crystal & symmetry & functional & remark & formation enthalpy [eV/atom] \\
\hline
AlGaLi2O4 & I-4 & HSE & - & -2.45 \\
In3BAsSb3 & Pm & GGA-PBEsol & - & 0.20 \\
GaAlP2O8 & Cm & r2SCAN+D3(BJ) & doubtful: it includes the strain energy of another functional's geometry & -2.27 \\
MgCuAs & P63/mmc & PET-OMAD-S (machine-learned potential) & - & -0.31 \\
Ga4AsBi3 & I-42m & PET-OMAD-S (machine-learned potential) & - & -0.01 \\
Mg2SnGeN4 & Pmn21 & GGA-PBEsol & doubtful: two programs disagree under PBEsol & -0.54 \\
Al3In3P5As & P3m1 & LDA & doubtful: it includes the strain energy of another functional's geometry & -0.36 \\
CuNiBaSi & P63mc & revTPSS & doubtful: it includes the strain energy of another functional's geometry & -0.32 \\
Ca2MgTeO6 & C2/m & r2SCAN+D3(BJ)-ATM & - & -2.59 \\
Ba8SbAs3 & Amm2 & r²SCAN & - & -1.06 \\
RhFe3 & Pm-3m & PET-OMat-S (machine-learned potential) & not the ground state & 0.05 \\
Cu2B2STe2Se & C2 & GGA-PBEsol & - & -0.02 \\